DFT results

crystal, system, functional, remark, shortest distance from the molecule's Ti to an inhibitor's O [Å], height of the precursor's Ti relative to the undisturbed layer's topmost non-H atom [Å], q_Bader of the adsorbed molecule [e]
amorphous Si3N4 with 4.3 NH2 and 4.3 NH per nm², "tetrakis(dimethylamido)titanium adsorbed on a full inhibitor layer of acetylacetone (enol) (bound by Hacac + NH2* → C5H7O2* + NH3; 3.4 per nm²), less one molecule per cell,, 1.16 nm² cell", r²SCAN+rVV10, one patch of a glass that a learned potential made; the slab has a lower form, 2.27, 2.5, -0.01